Computed values

Calculations on hexagonal LiBeAs (P6₃/mmc) (lattice fixed to that of LiBeSb) with GW (G₀W₀@PBE) yield a theoretical band gap of 2.03 eV. Calculations on CoZnO3 (R-3) with PW91 yield a theoretical band gap of 0.00 eV. With r2SCAN, we obtain for forsterite (magnesium orthosilicate) a theoretical band gap of 5.67 eV. As measured, it has a band gap of 8.7 eV (forsterite, 300 K, normal-incidence specular reflectance). Calculations on monoclinic SbPO₅ (C2/c) (sheared by +3.6% between the [010] and [100] axes) with HSE06@PBE yield a theoretical band gap of 4.92 eV. Calculations on TiWO5 (I4mm) (at 16 GPa) with B3LYP yield a theoretical band gap of 2.53 eV. With SCAN, we obtain for trigonal Au₉In₂Sn (P3̄m1) a theoretical band gap of 0.00 eV. Calculations on tetragonal NbVCSi (P4/mmm) (lattice fixed to that of NbTaCSi) with LDA (VWN) yield a theoretical band gap of 0.00 eV. Calculations on trigonal Mo₃SnS₅Se₃ (P3m1) (under uniaxial strain of -2% in the [112̄0] direction) with PBE+D3(BJ) (remark: doubtful: the gap is so narrow that the bands may be crossed or inverted) yield a theoretical band gap of 0.13 eV. With PBEsol, we obtain for PtGeSb2TeSe4 (Cm) a theoretical band gap of 0.00 eV. With PBE+D3, we obtain for monoclinic Zn₂GeSiN₄ (Pc) (biaxial ε∥ = +0.75%, (001) plane) a theoretical band gap of 2.63 eV. Calculations on cubic vanadium monohydride (VH) (Fm3̄m) (lattice fixed to that of CoH) with HSE06 yield a theoretical band gap of 0.00 eV. With LDA, we obtain for rhombohedral In₆WO₁₂ (R3̄) (biaxial ε∥ = -1.5%, (0001) plane) a theoretical band gap of 2.19 eV.